Computed values

orthorhombic Tl2Ba21F48 in Cmmm / r2SCAN / ΔEf -3.92 eV per atom
tetragonal Ni2Ir3Zn3 in P4/mmm / r2SCAN / ΔEf -0.16 eV per atom
hexagonal NiZnGe in P6_3/mmc / r2SCAN / ΔEf 0.04 eV per atom
orthorhombic NbPS in Immm / r2SCAN / ΔEf -0.96 eV per atom
tetragonal RbLaIr4Ge2Si2 in P4/mmm / r2SCAN / ΔEf -0.74 eV per atom
tetragonal Zr2S in P4/nmm / r2SCAN+rVV10 / ΔEf -1.20 eV per atom
monoclinic NiAl4GeO9 in Cc / r2SCAN+U / ΔEf -2.79 eV per atom
Ta2W2Co2PbSn in I4/mmm / r2SCAN / ΔEf -0.01 eV per atom
Ag2MgSiSe3S in Cm / r2SCAN+rVV10 / ΔEf -0.62 eV per atom
CaFe2O4-type NaCrTiO4 / r2SCAN / ΔEf -2.75 eV per atom
trigonal Hf4TlGaPbN2 in P3m1 / r2SCAN / ΔEf -0.89 eV per atom
orthorhombic Au17InAl18S36 in Amm2 / HSE06 / ΔEf -0.84 eV per atom